{"compound": "(0001) surface of β-Si3N4 with NH2 and NH coverages of 6.0 and 6.0 nm⁻²", "system": "surface N atom (bonded to H and Si, and to Si of the adsorbate; donating an H bond to N; level with the adsorbate-free surface's top heavy atom) beside the adsorbed product of the step N-H* + SiMe2(NMe2)2 → N-SiMe2(NMe2)* + HNMe2, θ = 0.67 nm⁻²", "method": "r2SCAN on r2SCAN+rVV10 geometries", "remark": "the product may have lower forms", "ground-state Bader charge of N [e]": -2.02, "net Bader charge of the core-ionized nitrogen atom, core-hole charge included [e]": -1.59}
{"compound": "non-crystalline SiO2 carrying 4.1 OH per nm² of surface", "system": "N atom (in C6H20AlN3; bonded to H, 2 C and Al; donating an H bond to O) of reacted Al(NMe2)3 (turned into C6H20AlN3 (with H2 from the slab, on O)), θ = 0.69 nm⁻²", "method": "r2SCAN on r2SCAN+rVV10 geometries", "remark": "one small patch, and a learned potential made the glass; the surface is metastable, as it has a lower form; other products may be lower", "ground-state Bader charge of N [e]": -1.40, "net Bader charge of the core-ionized nitrogen atom, core-hole charge included [e]": -1.29, "Bader electron gain ΔN of the adsorbate in response to core ionization (overestimates the transferred charge)": 0.11}
{"compound": "wurtzite AlN", "space_group": "P6_3mc, no. 186", "system": "defect pair of a Ti dopant on an Al site and a H interstitial, q = 0", "method": "DFT (r2SCAN)", "N Bader charge averaged over 3 atoms located 1.9 Å from the center of the defect [e]": -2.14, "Al Bader charge averaged over 2 atoms located 2.3 Å from the center of the defect [e]": 2.41, "Al Bader charge averaged over 2 atoms located 2.7 Å from the center of the defect [e]": 2.40, "mean Bader charge on the 3 N atoms in the lower-valued of 2 groups at 2.9 Å from the defect centre [e]": -2.38, "Bader charge on a single N atom at 2.9 Å from the defect centre, the higher of 2 distinct values there [e]": -2.23, "Bader partial charge q on one aluminum atom lying 3.3 Å from the defect center [e]": 2.40}